- CHCHC* on Co/Si-terminated CoSi(100): rev-vdW-DF2 net charge of the adsorbed species by Bader analysis -1.93 e, work function change upon adsorption at one adsorbate per 1.17 nm² -0.25 eV, highest harmonic vibrational frequency of the adsorbate 3051 cm⁻¹
- MoO2(C2H4)Br/Mo(110) adsorption system: rev-vdW-DF2 net charge of the adsorbed species by Bader analysis -2.67 e, work function change upon adsorption at one adsorbate per 1.12 nm² -0.70 eV, highest harmonic vibrational frequency of the adsorbate 2995 cm⁻¹
- CCHCHC/Ru(10-15) adsorption system: rev-vdW-DF2 net charge of the adsorbed species by Bader analysis -1.11 e, work function change upon adsorption at one adsorbate per 1.35 nm² -0.23 eV, highest harmonic vibrational frequency of the adsorbate 3040 cm⁻¹
- SiMe4 adsorbed on fluorinated β-Ga2O3(010), with 2.9 terminal F and 8.7 bridging F per nm², coverage 0.73 per nm², intact: r2SCAN+rVV10 (remark: the surface is metastable, as it has a lower form; a bond of the surface opens) net charge of the adsorbed species by Bader partitioning 0.31 e, adsorption-induced vacuum level shift -0.94 eV
- adsorbed CH3F on clean TiN(100), non-dissociative adsorption, θ = 0.86 nm⁻²: r2SCAN+rVV10 (remark: the program warned about an electronic state) net charge of the adsorbed species by Bader partitioning -0.03 e, work function change upon adsorption -0.45 eV
- SiMe4 adsorbed on bare α-Al2O3(0001), non-dissociative adsorption, θ = 0.73 nm⁻²: r2SCAN+rVV10 net charge of the adsorbed species by Bader partitioning 0.01 e, adsorption-induced vacuum level shift -0.66 eV
- BuSH adsorbed on bare θ-TaN(0001), ending in Ta, non-dissociative adsorption, θ = 1.12 nm⁻²: r2SCAN+rVV10 (remark: the surface is metastable, as it has a lower form; at best metastable, as a reacted form is lower in r2SCAN+rVV10) net charge of the adsorbed species by Bader partitioning -0.50 e, work function change upon adsorption -1.38 eV
- Si(100)-(2×1) with one Cl on each dimer atom and adsorbed SiH2, non-dissociative adsorption, θ = 0.85 nm⁻²: r2SCAN+rVV10 (remark: at best metastable, as a reacted form is lower in r2SCAN+rVV10) net charge of the adsorbed species by Bader partitioning 0.11 e, adsorption-induced vacuum level shift -0.09 eV
- atomic O adsorbed on the clean TaC(100) surface, θ = 0.78 nm⁻²: r2SCAN+rVV10 (remark: a bond of the surface opens) net charge of the adsorbed species by Bader partitioning -0.99 e, work function change upon adsorption 0.62 eV, absolute value of the Hirshfeld magnetic moment on the adsorbate 0.00 Bohr magnetons
- CH2C(O)O/Rh(111) adsorption system: rev-vdW-DF2 net charge of the adsorbed species by Bader analysis -0.71 e, work function change upon adsorption at one adsorbate per 1.01 nm² 0.05 eV, highest harmonic vibrational frequency of the adsorbate 3091 cm⁻¹
- benzaldehyde adsorbed on β-Si3N4(0001) with 6.0 NH2 and 6.0 NH per nm², non-dissociative adsorption, θ = 0.67 nm⁻²: r2SCAN+rVV10 net charge of the adsorbed species by Bader partitioning -0.02 e, adsorption-induced vacuum level shift -0.07 eV
- CH3C(CH2)NCHCNC adsorbed on δ-Ni2Si(100) (b < a < c setting) with Ni termination: rev-vdW-DF2 net charge of the adsorbed species by Bader analysis -1.21 e, work function change upon adsorption at one adsorbate per 1.05 nm² -0.63 eV, highest harmonic vibrational frequency of the adsorbate 3120 cm⁻¹
- HI adsorbed on bare anatase TiO2(101), coverage 0.86 per nm², intact: r2SCAN+rVV10 (remark: at best metastable, as a reacted form is lower in r2SCAN+rVV10) net charge of the adsorbed species by Bader partitioning 0.04 e, adsorption-induced vacuum level shift -0.03 eV
- Cu(acac)2 adsorbed on Al-terminated θ-CuAl2(001) precovered with 15.9 Al per nm², 1.83 nm² cell, acac: acetylacetonate: rev-vdW-DF2 (remark: a bond is so stretched that an adsorbate may be little more than its pieces; an adsorbed state may be short-lived; it may split as it lands) net charge of the adsorbed species by Bader analysis -2.62 e, adsorption-induced work function change -0.84 eV, highest harmonic vibrational frequency of the adsorbate 3117 cm⁻¹
- adsorbed Mo(CO)6 on clean NiAl(110), non-dissociative adsorption, θ = 1.08 nm⁻²: r2SCAN+rVV10 (remark: at best metastable, as a reacted form is lower in r2SCAN+rVV10) net charge of the adsorbed species by Bader partitioning -1.44 e, work function change upon adsorption -0.09 eV
- cyclo[CCHCHCHCH] adsorbed on Ni/Si-terminated NiSi(010) (axes b < a < c): rev-vdW-DF2 net charge of the adsorbed species by Bader analysis -1.23 e, work function change upon adsorption at one adsorbate per 1.16 nm² -0.45 eV, highest harmonic vibrational frequency of the adsorbate 3136 cm⁻¹
- TaCl5 adsorbed on bare CoSi2(111), ending in a Si-Co-Si trilayer, coverage 0.91 per nm², intact: r2SCAN+rVV10 (remark: at best metastable, as a reacted form is lower in r2SCAN+rVV10) net charge of the adsorbed species by Bader partitioning -0.77 e, work function change upon adsorption 0.25 eV
- SiClF2 adsorbed on Si-terminated tetragonal MoSi2(112): rev-vdW-DF2 (remark: some starts fell apart, so it may be short-lived) net charge of the adsorbed species by Bader analysis -0.30 e, work function change upon adsorption at one adsorbate per 1.24 nm² 0.53 eV, highest harmonic vibrational frequency of the adsorbate 884 cm⁻¹
- NH3 adsorbed on dried amorphous SiO2, with strained, exposed Si and 1.4 free OH per nm², coverage 0.69 per nm², intact: r2SCAN+rVV10 (remark: one small patch, and a learned potential made the glass; the surface is metastable, as it has a lower form) net charge of the adsorbed species by Bader partitioning 0.07 e, adsorption-induced vacuum level shift -1.07 eV
- Hf(HN(CH3)2)(NH2) adsorbed on Hf/N-terminated HfN(100): rev-vdW-DF2 (remark: the program warned about an electronic state) net charge of the adsorbed species by Bader analysis 0.19 e, work function change upon adsorption at one adsorbate per 1.03 nm² -0.83 eV, highest harmonic vibrational frequency of the adsorbate 3364 cm⁻¹
- Ni(cyclo[C(CHCH3)CHCHCHCH]) adsorbed on Si-terminated NiSi2(111): rev-vdW-DF2 (remark: a bond is so stretched that an adsorbate may be little more than its pieces) net charge of the adsorbed species by Bader analysis -1.18 e, work function change upon adsorption at one adsorbate per 1.15 nm² -0.57 eV, highest harmonic vibrational frequency of the adsorbate 3130 cm⁻¹
- AlEt3 adsorbed on amorphous HfO2 with 6.7 OH per nm², non-dissociative adsorption, θ = 0.84 nm⁻²: r2SCAN+rVV10 (remark: one small patch, and a learned potential made the glass) net charge of the adsorbed species by Bader partitioning 0.01 e, adsorption-induced vacuum level shift 0.67 eV
- NEt3 adsorbed on W(110), with half a layer of O in threefold hollows (2×1), non-dissociative adsorption, θ = 0.88 nm⁻²: r2SCAN+rVV10 net charge of the adsorbed species by Bader partitioning 0.18 e, work function change upon adsorption -0.92 eV
- CH3C(CH2)N/Co(0001) adsorption system: rev-vdW-DF2 net charge of the adsorbed species by Bader analysis -0.84 e, work function change upon adsorption at one adsorbate per 0.85 nm² -0.84 eV, highest harmonic vibrational frequency of the adsorbate 3023 cm⁻¹
- CH3CHOH/Ni(111) adsorption system: rev-vdW-DF2 net charge of the adsorbed species by Bader analysis -0.11 e, work function change upon adsorption at one adsorbate per 0.85 nm² -0.77 eV, highest harmonic vibrational frequency of the adsorbate 3500 cm⁻¹
- Mo(CO)3/Mo5Si3(110) (Si-terminated): rev-vdW-DF2 net charge of the adsorbed species by Bader analysis -0.57 e, work function change upon adsorption at one adsorbate per 1.01 nm² 0.50 eV, highest harmonic vibrational frequency of the adsorbate 1977 cm⁻¹
- WF6 adsorbed on H-terminated 4H-SiC(0001), with one H on each top Si atom, non-dissociative adsorption, θ = 1.02 nm⁻²: r2SCAN+rVV10 net charge of the adsorbed species by Bader partitioning -0.03 e, adsorption-induced vacuum level shift 0.00 eV
- Al(CH3)2Cl adsorbed on Al/Co-terminated CoAl(110) precovered with 1.9 (EtCp) per nm², in-plane cell area 1.6 nm²: rev-vdW-DF2 (remark: the program warned about an electronic state; it may split as it lands) net charge of the adsorbed species by Bader analysis -0.09 e, adsorption-induced work function change 0.26 eV, highest harmonic vibrational frequency of the adsorbate 2992 cm⁻¹
- Mo(HN(CH3)2)N adsorbed on Mo/N-terminated β-Mo2N(001): rev-vdW-DF2 (remark: the program warned about an electronic state) net charge of the adsorbed species by Bader analysis -0.30 e, work function change upon adsorption at one adsorbate per 1.08 nm² -1.16 eV, highest harmonic vibrational frequency of the adsorbate 3329 cm⁻¹
- CH3CH2C adsorbate on Al-terminated γ-TiAl (110): rev-vdW-DF2 net charge of the adsorbed species by Bader analysis -1.80 e, work function change upon adsorption at one adsorbate per 1.37 nm² -0.24 eV, highest harmonic vibrational frequency of the adsorbate 3005 cm⁻¹
- adsorbed NO on clean AlN(10-10), non-dissociative adsorption, θ = 1.08 nm⁻²: r2SCAN+rVV10 net charge of the adsorbed species by Bader partitioning -0.87 e, adsorption-induced vacuum level shift 0.82 eV, absolute value of the Hirshfeld magnetic moment on the adsorbate 0.83 Bohr magnetons
- H2S adsorbed on Ge(100)-(2×1), with one H on each dimer atom, coverage 0.78 per nm², intact: r2SCAN+rVV10 net charge of the adsorbed species by Bader partitioning -0.01 e, adsorption-induced vacuum level shift 0.00 eV